r²SCAN+rVV10 predicts that HfO₂ (polar orthorhombic, No. 29) doped with Sc and P on 6.25% and 6.25% of the cation sites respectively (no applied stress, one SQS realization with cell contents Hf₂₈Sc₂P₂O₆₄) has a Q_Bader(Sc), mean of 2.13 e, a Q_Bader(Hf), mean of 2.73 e, a Q_Bader(P), mean of 3.79 e and a Q_Bader(O), mean of -1.38 e.
r²SCAN+rVV10 gives orthorhombic antipolar Hf₀.₅Zr₀.₅O₂ (space group No. 61, Pbca) containing scandium on 12.5% of its cation sites and charge-balancing oxygen vacancies on 3.12% of its O sites (-2% biaxial strain relative to the polar phase's (111) plane, lowest-energy orientation for this phase, one Hf₁₄Zr₁₄Sc₄O₆₂ SQS cell) a Q_Bader(Sc), mean of 2.12 e, a Q_Bader(Hf), mean of 2.72 e, a Q_Bader(Zr), mean of 2.68 e and a Q_Bader(O), mean of -1.35 e.
r²SCAN+rVV10 predicts that HfO₂:Sc (Pca2₁, 12.5% cation-site substitution, 3.12% of O sites vacant for charge balance) (+2% biaxial strain relative to the polar phase's (111) plane, lowest-energy orientation for this phase, one Hf₂₈Sc₄O₆₂ SQS cell) has a Q_Bader(Sc), mean of 2.13 e, a Q_Bader(Hf), mean of 2.72 e and a Q_Bader(O), mean of -1.37 e.